{"compound": "IrZnGa2", "space_group": "P4_2/mnm, #136", "method": "DFT-PBE", "formation energy [eV/atom]": -0.38}
{"compound": "RhIrCu2Zn4", "space_group": "P4/mmm, #123", "method": "DFT (r2SCAN)", "formation energy [eV/atom]": -0.27}
{"compound": "Th(SO4)F2", "space_group": "C2/c, #15", "method": "DFT (r2SCAN)", "formation energy [eV/atom]": -2.93}
{"compound": "CoPa2O6", "space_group": "Pbcn, #60", "method": "r²SCAN+U", "formation energy [eV/atom]": -3.38}
{"compound": "MoFeB", "space_group": "Pnma, #62", "system": "no spin", "method": "DFT-PBE", "formation energy [eV/atom]": -0.37}
{"compound": "Mg2NiH4", "space_group": "Fd-3m, #227", "system": "no spin", "method": "DFT (r2SCAN)", "formation energy [eV/atom]": 0.06}
{"compound": "KNa2AuO2", "space_group": "Ibam, #72", "method": "DFT (r2SCAN)", "formation energy [eV/atom]": -1.16}
{"compound": "Ag2Te", "space_group": "P2_12_12_1, #19", "method": "r²SCAN+rVV10", "formation energy [eV/atom]": -0.08, "experimental value": "Ag2Te (orthorhombic): formation enthalpy = -36 kJ/mol (298 K)"}
{"compound": "Mn2CrOsO6", "space_group": "R3, #146", "method": "r²SCAN+U", "formation energy [eV/atom]": -1.87}
{"compound": "KAgPdF6", "space_group": "P312, #149", "method": "r²SCAN+rVV10", "formation energy [eV/atom]": -1.85}
{"compound": "Li5Yb2SnBi2", "space_group": "I4mm, #107", "method": "r²SCAN+rVV10", "formation energy [eV/atom]": -0.70}
{"compound": "Li6NiCl8", "space_group": "Fm-3m", "method": "DFT (r2SCAN)", "formation energy [eV/atom]": -1.87}